the first intermediate in the aqueous cleavage of the Sn-O bond of Sn(OH)3-OSn(OH)3 (a cluster model of SnO2) by HF, no further explicit waters, etchant at 1 mol/L, a path on which the metal first binds the new group; at this point: with the bond whole and a new group other than water on the metal by B3LYP-D4/C-PCM → distance between the central Sn and the leaving O 1.983 angstrom, interatomic distance between Sn and F in the new bond 2.010 angstrom, angle of the new bond relative to the bond to the leaving group 92 degrees
transition state in the aqueous cleavage of the Sn-O bond of Sn(OH)3-OSn(OH)2CH3 (a cluster model of a tin-oxo resist) by water, 3 further explicit waters, in pure water, hydrolysis; at this point: Sn-O breaks by B3LYP-D4/C-PCM → distance between the central Sn and the leaving O 3.135 angstrom, magnitude of the imaginary vibrational frequency 83 cm⁻¹
gaseous SnOI2⁺, doublet, cation of: diiodooxotin by ωB97X-D3(BJ) → Sn–O interatomic distance 1.940 angstrom, r(Sn-I) (center to ligand) 2.535 angstrom, angle subtended at Sn by two I atoms 131 degrees, θ(I–Sn–O) 115 degrees
transition state in the aqueous cleavage of the Sn-O bond of Sn(OH)3-OSn(OH)3 (a cluster model of SnO2) by water (helped by NH3), 3 further explicit waters, etchant at 1 mol/L, hydrolysis; at this point: Sn-O breaks by B3LYP-D4/C-PCM → distance between the central Sn and the leaving O 3.110 angstrom, magnitude of the imaginary vibrational frequency 73 cm⁻¹
gaseous Sn(OH)3⁻, singlet, anion of: trihydroxotin by ωB97X-D3(BJ) → r(Sn-O) (center to ligand) 2.066 angstrom, angle subtended at Sn by two O atoms 92 degrees
second transition state (TS2) on the pathway in which HF2⁻ attacks Sn(OH)3-OSn(OH)3 (a cluster representing SnO2) in water and breaks its Sn–O bond, 3 further explicit waters, etchant at 1 mol/L, a path on which the metal first binds the new group; at this point: Sn-F forms and H transfer by B3LYP-D4/C-PCM → distance between the central Sn and the leaving O 2.141 angstrom, magnitude of the imaginary vibrational frequency 72 cm⁻¹, bond-forming Sn–F distance 2.866 angstrom, entering group–reaction centre–leaving group angle 87 degrees
first transition state in the aqueous cleavage of the Sn-O bond of Sn(OH)3-OIn(OH)2(H2O) (a cluster model of an oxide of In, Ga, Zn or Sn, such as IGZO or ITO) by HF, 3 further explicit waters, etchant at 1 mol/L, a path on which the metal first binds the new group; at this point: Sn-F forms by B3LYP-D4/C-PCM → distance between the central Sn and the leaving O 2.109 angstrom, magnitude of the imaginary vibrational frequency 78 cm⁻¹, bond-forming Sn–F distance 3.067 angstrom, entering group–reaction centre–leaving group angle 85 degrees